First-principles data

Crystal, Case, Method, Result
third transition state in the aqueous cleavage of the Si-N bond of Si(NH2)3-N(CH3)SiH3 (a cluster model of SiCN) by acid hydrolysis with H3O⁺, "3 further explicit waters, etchant at 1 mol/L, associative path; at this point: 2 H transfers", B3LYP-D4/C-PCM, r(Si–N_leaving) 1.757 Å; magnitude of the imaginary frequency ν‡ 688 cm^-1
fourth transition state in the aqueous cleavage of the Si-N bond of Si(NH2)2F-NHSiH3 (a cluster model of silicon nitride) by HF with HCl, "3 further explicit waters, etchant at 1 mol/L, its parts already together, associative path; at this point: 2 H transfers", B3LYP-D4/C-PCM, r(Si–N_leaving) 1.952 Å; magnitude of the imaginary frequency ν‡ 1131 cm^-1
second intermediate in the aqueous cleavage of the Si-N bond of Si(NHSiH3)(NH2)2-NHSiH3 (a cluster model of silicon nitride) by F⁻, "3 further explicit waters, etchant at 1 mol/L, associative path; at this point: adduct", B3LYP-D4/C-PCM, r(Si–N_leaving) 2.031 Å; new Si–F bond length 1.738 Å; angle between the newly formed bond and the leaving-group bond 179 degrees
the fourth transition state in the aqueous cleavage of the Si-N bond of Si(NHSiH3)2(NH2)-NH2 (a cluster model of silicon nitride) by water (helped by H3PO4), "3 further explicit waters, etchant at 1 mol/L, associative path; at this point: H transfer", B3LYP-D4/C-PCM, r(Si–N_leaving) 2.000 Å; magnitude of the imaginary frequency ν‡ 735 cm^-1